Calculated properties

LAK on r2SCAN geometries run on amorphous In-Ga-Zn-O (In:Ga:Zn = 4:1:1), In atom (bonded to 4 O and 1 H; to 5 O without the defect; 2.06 Å from the defect) at an O vacancy holding two H (charge 0; as two H on metals; the missing O was bonded to 4 In; nearest metals In at 2.2 Å, In at 2.2 Å, In at 2.2 Å, In at 2.3 Å and In at 3.7 Å) (remark: such values missed their lab check, which had only other elements; a learned potential made the glass; includes a lasting rearrangement of the glass) finished: ¹¹⁵In quadrupolar coupling constant C_Q = 287 MHz
LAK on r2SCAN geometries run on amorphous In-Ga-Zn-O (In:Ga:Zn = 5:1:3), In atom (bonded to 6 O at 2.10 to 2.48 Å), defect-free, quenched sample 4 (remark: such values missed their lab check, which had only other elements; a learned potential made the glass) finished: ¹¹⁵In quadrupolar coupling constant C_Q = 150 MHz
LAK on r2SCAN geometries run on am-InGaZnO4, In atom (bonded to 5 O; 3.83 Å from the defect) at interstitial H (charge +1; as a hydroxyl; nearest metals In at 2.4 Å, In at 2.6 Å, Ga at 2.9 Å, In at 3.0 Å and Ga at 3.1 Å) (remark: such values missed their lab check, which had only other elements; a learned potential made the glass) finished: ¹¹⁵In quadrupolar coupling constant C_Q = 187 MHz
r2SCAN run on amorphous In2O3, In atom (neighbours O at 2.07, 2.07, 2.15, 2.15 and 2.29 Å; nearest metal In at 3.24 Å; 2.43 Å from the defect) at an O vacancy (charge +2; the missing O was bonded to 3 In; nearest metals In at 2.4 Å, In at 2.6 Å, In at 2.8 Å, In at 3.8 Å and In at 3.9 Å) (remark: such values missed their lab check, which had only other elements; a learned potential made the glass) finished: ¹¹⁵In quadrupolar coupling constant C_Q = -282 MHz, EFG asymmetry parameter η = 0.76
LAK on r2SCAN geometries run on In-Zn-O in the amorphous phase (In:Zn at. ratio 1:1), In atom (bonded to 5 O; 2.51 Å from the defect) at an O vacancy holding one H (charge +1; as H on metal; the missing O was bonded to 3 In and 1 Zn; nearest metals In at 2.0 Å, In at 2.3 Å, In at 2.5 Å, Zn at 2.6 Å and Zn at 2.6 Å) (remark: such values missed their lab check, which had only other elements; a learned potential made the glass) finished: ¹¹⁵In quadrupolar coupling constant C_Q = 197 MHz
HSE06 on r2SCAN geometries run on amorphous In-Ga-Zn oxide (In:Ga:Zn = 10:1:1), In atom (bonded to 4 O and 1 H; to 5 O without the defect; 2.23 Å from the defect) at an O vacancy holding two H (charge +2; as one H on metal and a hydroxyl; the missing O was bonded to 2 In, 1 Ga and 1 Zn; nearest metals In at 2.1 Å, Zn at 2.2 Å, In at 2.2 Å, Ga at 2.4 Å and Ga at 3.7 Å) (remark: such values missed their lab check, which had only other elements; a learned potential made the glass) finished: ¹¹⁵In quadrupolar coupling constant C_Q = 283 MHz
LAK on r2SCAN geometries run on amorphous In-Ga-Zn oxide (In:Ga:Zn = 1:1:4), In atom (bonded to 5 O and 1 H; to 6 O without the defect; 1.93 Å from the defect) at an O vacancy holding one H (charge +1; as H on metal; the missing O was bonded to 1 In and 2 Zn; nearest metals Zn at 1.8 Å, In at 2.0 Å, Zn at 3.0 Å, Zn at 3.1 Å and Ga at 3.1 Å) (remark: such values missed their lab check, which had only other elements; a learned potential made the glass) finished: ¹¹⁵In quadrupolar coupling constant C_Q = 78 MHz
r2SCAN run on In-Zn-O in the amorphous phase (In:Zn at. ratio 2:1), In atom (neighbours O at 2.07, 2.07, 2.20, 2.23, 2.35 and 2.38 Å; nearest metal Zn at 3.21 Å; 2.74 Å from the defect) at interstitial H (charge +1; as a hydroxyl; nearest metals In at 2.6 Å, Zn at 2.6 Å, In at 2.7 Å, In at 3.1 Å and In at 3.2 Å) (remark: such values missed their lab check, which had only other elements; a learned potential made the glass; includes a lasting rearrangement of the glass) finished: ¹¹⁵In quadrupolar coupling constant C_Q = -316 MHz, EFG asymmetry parameter η = 0.62